Computed values

[hybrid DFT (HSE06)] Mg3MoN3(001) slab (Cmcm, No. 63), 6.7 Å thick film: E_vac − EF = 3.33 eV
[DFT (r2SCAN)] Ca4Au2Ge(10-11) slab (R-3m, No. 166), 12.9 Å thick film: E_vac − EF = 2.72 eV
[optB88-vdW] Zr4GeC2As, thin (11-20)-oriented layer, around 8 angstroms thick, outermost zirconium swapped out for hafnium: E_vac − EF = 3.97 eV
[HSE06+D3(BJ)] MoVS4 (Cm), sheet, 2 layers: E_vac − EF = 6.19 eV
[DFT (LDA)] double perovskite strontium copper tungstate(100) slab, 5.4 Å thick film: E_vac − EF = 5.03 eV
[DFT (PBEsol)] Sc3AuAl2, thin (110)-oriented layer, around 10 angstroms thick, outermost aluminum swapped out for zinc: E_vac − EF = 3.73 eV
[DFT (r2SCAN)] RuRhZnSn(110) slab (F-43m, No. 216), 8.7 Å thick film: E_vac − EF = 4.67 eV
[DFT (r2SCAN)] CaZnIn4(110) slab (Cmcm, No. 63), 4.3 Å thick film: E_vac − EF = 3.98 eV
[BEEF-vdW] SrAgIn2Sn(100) slab (I4mm, No. 107), 4.6 Å thick film: E_vac − EF = 4.13 eV
[DFT (r2SCAN)] Co4PtNi2(11-20) slab (R3m, No. 160), 5.1 Å thick film: E_vac − EF = 4.59 eV
[DFT (r2SCAN)] TaAs (P63/mmc), (10-10) surface, 14.4 Å film: E_vac − EF = 4.45 eV
[hybrid DFT (HSE06)] NbNi3, (001) film, about 14 Å thick, with Ta for the outermost Nb: E_vac − EF = 4.44 eV